Computed values

Compound, Case, Theory, Remark, Activation barrier from reactants adsorbed at infinite separation [eV]
the reaction cyclo[C(CC)CCH(O)CHCHCH]* + O* → cyclo[C(CC)CCH(O)CCHCH]* + OH* on Mo(111), -, rev-vdW-DF2, this method missed its lab check, 1.81
reaction Ru(Me-amd)2(CO)2* + O* → Ru(Me-amd)2(CO)* + CO2* on Ru(0001), "Me-amd: N,N'-dimethylacetamidinate", RPBE//rev-vdW-DF2, "only an estimate, as no saddle converged", 1.09